elementary step MoO2(CH3)I* + * → MoO2I* + CH3* on Mo(321) by rev-vdW-DF2 (remark: this method puts whole depositions too far uphill) → energy of reaction with all species adsorbed separately -0.26 eV
reaction chain-C6* → CCCCC* + C* on Si-terminated tetragonal WSi2(112), chain-C6: a chain of bare carbon atoms by r2SCAN+rVV10//rev-vdW-DF2 (remark: not checked against measurements; the surface itself rearranges) → energy of reaction with all species adsorbed separately 0.71 eV
the reaction SiF* → F* + Si* on Si-terminated TaSi2(10-12) by r2SCAN+rVV10//rev-vdW-DF2 (remark: not checked against measurements) → energy of reaction with all species adsorbed separately 0.31 eV
Al(111) with 3.6 I per nm² on its terrace, etch step *AlI2 + *I → AlI3(g) (the Al is an adatom, and takes I from the terrace), 1.10 nm² cell by RPBE//r2SCAN+rVV10 (remark: not checked against measurements; another form of the site takes a further ligand with no barrier) → ΔE to the separated products -0.04 eV, ΔE to the adsorbed final state, prior to desorption -0.26 eV
Si(110), with one H on each top Si atom, reaction Si-H* + BCl3 → Si-Cl* + BHCl2, 1.25 nm² cell by r2SCAN+rVV10 (remark: not checked against measurements) → E(adsorbed products) − E(separated reactants) -0.41 eV, reaction energy from the separated reactants to the separated products -0.20 eV, desorption energy of the gaseous by-product 0.21 eV
(101) surface of α-cristobalite SiO2 with 4.9 Q³ silanols per nm², reaction O-SiH2(NEt2)* + H → O-SiH2(NEtCHMe)* + H2 (hydrogen abstraction by a radical; following O-H* + SiH2(NEt2)2 → O-SiH2(NEt2)* + HNEt2; the grafted Si is bonded to one O of the surface), 1.63 nm² cell by r2SCAN+rVV10 (remark: not checked against measurements) → reaction energy from separated reactants to separated products -0.55 eV, ΔE (separated reactants → adsorbed products, before desorption) -0.59 eV, desorption energy of the gas-phase product 0.04 eV
loss of one Cl atom from adsorbed AlCl2 to the Ru(0001) surface, leaving AlCl* and Cl* by r2SCAN+rVV10//rev-vdW-DF2 (remark: this method puts whole depositions too far uphill) → energy of reaction with all species adsorbed separately -0.49 eV
cyclo[CH2CH2CH2CHCH]* ⟶ cyclo[CH2CH2CHCHCH]* + H* on NiSi2(111) with Si termination by RPBE//rev-vdW-DF2 (remark: not checked against measurements) → energy of reaction with all species adsorbed separately 0.33 eV
Ta–ring bond cleavage on Al-terminated Al3Ta(110) (Ta(cyclo[CCHCHCHCH])(CO)4* → Ta(CO)4* + cyclo[CCHCHCHCH]*) by rev-vdW-DF2 (remark: this method puts whole depositions too far uphill) → energy of reaction with all species adsorbed separately 0.06 eV
surface reaction CH2CHCH2(a) → CH2CHCH(a) + H(a) on the Si termination of CoSi2(111) in the presence of 16.1 preadsorbed Si atoms per nm², 1.12 nm² cell by optB88-vdW//rev-vdW-DF2 (remark: not checked against measurements) → energy of reaction with all species adsorbed separately 0.10 eV
the reaction CH3NC(CH3)NC* → CH2NC(CH3)NC* + H* on Rh(111) by r2SCAN+rVV10//rev-vdW-DF2 (remark: not checked against measurements; the slab's lower magnetic state isn't used) → energy of reaction with all species adsorbed separately -0.28 eV
bare Cu(111), reaction [C2H3O2]* + Hf(MeCp)2Me(OMe) → Me* + [C2H3O2]Hf(MeCp)2(OMe)* (Hf(MeCp)2Me(OMe) = methoxo(methyl)bis(methylcyclopentadienyl)hafnium) at a full inhibitor layer of acetic acid (bound by AcOH → C2H3O2* + ½ H2; 6.7 per nm²), 1.48 nm² cell by optB88-vdW//r2SCAN+rVV10 (remark: not checked against measurements; a product has no bond to the surface, and might desorb) → E(adsorbed products) − E(separated reactants) -1.04 eV
clean TiN (100) facet, reaction MoO2Cl2 → MoO2Cl* + Cl* at a full inhibitor layer of butyltrihydroxysilane (bound by Si(nBu)(OH)3 → SiC4H11O3* + ½ H2; 5.6 per nm²), less one molecule per cell,, 1.78 nm² cell by r2SCAN+rVV10 (remark: not checked against measurements) → E(adsorbed products) − E(separated reactants) -0.71 eV
SiCl4* → SiCl3* + Cl* on C49 TiSi2(021) (Si-terminated, a < c < b setting) by rev-vdW-DF2 (remark: not checked against measurements) → energy of reaction with all species adsorbed separately -1.21 eV
the reaction MoO2Cl2* → MoO2Cl* + Cl* on Si-terminated tetragonal MoSi2(112) precovered with 12.1 O per nm², 1.24 nm² cell by optB88-vdW//rev-vdW-DF2 (remark: this method puts whole depositions too far uphill; the surface itself rearranges; an adsorbed state may be short-lived; it may split as it lands; the layer rearranges into a higher form than its reference, and a lower one may exist; the layer has a lower arrangement that the search missed; may include a further rebuilding of the surface) → energy of reaction with all species adsorbed separately 0.76 eV
the reaction TaNF* → TaF* + N* on N-terminated ε-TaN(10-11) by RPBE//rev-vdW-DF2 (remark: this method puts whole depositions too far uphill) → energy of reaction with all species adsorbed separately 0.88 eV
cyclo[CH2CH2CH2CH2CH2CH2CH2CH]* → cyclo[CH2CH2CH2CH2CH2CH2CHCH]* + H* on Ir(211) by RPBE//rev-vdW-DF2 (remark: not checked against measurements) → energy of reaction with all species adsorbed separately -1.03 eV
TiO2 (amorphous), reaction Ti-O + NH3 → Ti-NH2 + H-O of one molecule with one Ti-O bond, lowest found in a search over such bonds by r2SCAN on r2SCAN+rVV10 geometries (remark: the same calculation in r2SCAN+rVV10 missed its lab check on reaction energies; a learned potential made the glass; the search is unsure in glasses with a metal; the attacked bond doesn't fully break) → energy of reaction from the separated gas molecule and glass, negative when energetically favored -0.02 eV
surface step WHO2Cl* + H* → WO2Cl* + H2* on the (110) face of tungsten by r2SCAN+rVV10//rev-vdW-DF2 (remark: this method puts whole depositions too far uphill) → energy of reaction with all species adsorbed separately 0.59 eV
splitting of chemisorbed CH3CH2C into adsorbed CH3CHC and a hydrogen adatom on Al-terminated θ-CuAl2(001) by rev-vdW-DF2 (remark: not checked against measurements) → energy of reaction with all species adsorbed separately 0.63 eV
a-Si3N4 surface bearing 4.3 NH2 groups and 4.3 NH groups per nm², reaction N-H* + MoCl5 → N-MoCl4* + HCl at a full inhibitor layer of acetic acid (bound by AcOH + NH2* → C2H3O2* + NH3; 4.3 per nm²), less one molecule per cell,, 1.16 nm² cell by optB88-vdW//r2SCAN+rVV10 (remark: not checked against measurements; its edge-sharing tetrahedra may be unusually reactive; one patch of a glass that a learned potential made; the by-product is still bonded; the slab has a lower form) → ΔE (separated reactants → intermediate with by-product still attached) -1.29 eV
the reaction Rh(C2H4)2(Cp)* → Rh(cyclo[CCHCHCHCH])(C2H4)2* + H* on Si-terminated MnP-type RhSi(011) (axes b < a < c) by r2SCAN+rVV10//rev-vdW-DF2 (remark: this method puts whole depositions too far uphill) → energy of reaction with all species adsorbed separately -1.13 eV
Si32P4O74 supercell representing PSG with Si/P = 8, reaction Si-O + H2 → Si-H + H-O of one molecule with one Si-O bond, at one 1.63 Å bond picked for a low product, with the attacked Si bonded to 4 O, and the leaving O to 2 Si at an angle of 156° to the bond by r2SCAN on r2SCAN+rVV10 geometries (remark: the same calculation in r2SCAN+rVV10 missed its lab check on reaction energies; the glass is a bond-switching model) → energy of reaction from the separated gas molecule and glass, negative when energetically favored 0.62 eV
porous organosilicate glass (SiCOH) with a CH3:Si ratio of 2:3 (Si27C18O45H54 model), reaction Si-O + H2 → Si-H + H-O of one molecule with one Si-O bond, at one 1.62 Å bond picked as typical, with the attacked Si bonded to 3 O and 1 C, and the leaving O to 2 Si at an angle of 139° to the bond by rev-vdW-DF2 on r2SCAN+rVV10 geometries (remark: the same calculation in r2SCAN+rVV10 missed its lab check on reaction energies; the glass is a bond-switching model) → energy of reaction from the separated gas molecule and glass, negative when energetically favored 1.25 eV
amorphous HfO2 surface with 6.7 OH groups per nm² following the reaction MoOCl4 → MoOCl3* + Cl*, reaction MoOCl3* + H2 → MoHOCl2* + HCl, 1.19 nm² cell by HSE06-D3(BJ)//r2SCAN+rVV10 (remark: not checked against measurements; one patch of a glass that a learned potential made; other bonds change too; the precursor's own reaction is doubtful; the reference surface relaxed to a lower form) → E(adsorbed products) − E(separated reactants) 0.48 eV, reaction energy from the separated reactants to the separated products 0.81 eV, desorption energy of the gaseous by-product 0.32 eV
transfer of one hydrogen atom from Ni(CH2CHCH2)* to the surface, leaving Ni(CH2CHCH)*, on Al/Ni-terminated NiAl(110) at an initial coverage of 12.8 Al* per nm², 0.94 nm² cell by rev-vdW-DF2 (remark: this method puts whole depositions too far uphill) → energy of reaction with all species adsorbed separately 0.71 eV
hydrogen-free a-SiOC containing 9 at.% carbon (Si42C10O64 cell), reaction Si-O + HF → Si-F + H-O of one molecule with one Si-O bond, lowest found in a search over such bonds by r2SCAN+rVV10 (remark: this method missed its lab check on reaction energies; the glass is a bond-switching model) → energy of reaction from the separated gas molecule and glass, negative when energetically favored -1.91 eV
the reaction Ti(cyclo[CCHCHCHCH])Cl3* → TiCl3* + cyclo[CCHCHCHCH]* on Si-terminated TiSi(210) (axes b < c < a) by r2SCAN+rVV10//rev-vdW-DF2 (remark: this method puts whole depositions too far uphill; a bond is so stretched that an adsorbate may be little more than its pieces) → energy of reaction with all species adsorbed separately -0.13 eV
dissociation of adsorbed AlCl2F into AlClF* and Cl* on Al-terminated Al3Ti(110) by rev-vdW-DF2 (remark: this method puts whole depositions too far uphill) → energy of reaction with all species adsorbed separately 0.29 eV
hydroxylated monoclinic ZrO2(-111), with 4.5 bridging OH per nm², reaction [C5H7O2]* + Ru(tmm)(CO)3 → [C5H7O2]Ru(tmm)(CO)2* + CO (Ru(tmm)(CO)3 = tricarbonyl(trimethylenemethane)ruthenium) at a full inhibitor layer of acetylacetone (enol) (bound by Hacac + OH* → C5H7O2* + H2O; 3.0 per nm²), less one molecule per cell,, 1.33 nm² cell by rev-vdW-DF2//r2SCAN+rVV10 (remark: not checked against measurements; the reference layer relaxed to a lower form) → E(adsorbed products) − E(separated reactants) 1.44 eV, reaction energy from the separated reactants to the separated products 1.29 eV
tetragonal SrTiO3(001) exposing a bare TiO2 surface plane, etch step *Ti + *OH + HBr(g) → *Ti-Br + H2O(g) (HBr turning OH into H2O, with its Br going to Ti; once the site has reacted with 1 HBr), 1.21 nm² cell by RPBE//r2SCAN+rVV10 (remark: not checked against measurements; the reference surface relaxed to a lower form) → reaction energy from the separated reactants to the separated products -0.19 eV, reaction energy before product desorption, relative to the separated reactants -0.68 eV, product desorption energy 0.49 eV
reaction cyclo[CH2CHCHCHCHCH]* → C6H6* + H* on Al-terminated γ-TiAl(110) by optB88-vdW//rev-vdW-DF2 (remark: not checked against measurements) → energy of reaction with all species adsorbed separately -0.89 eV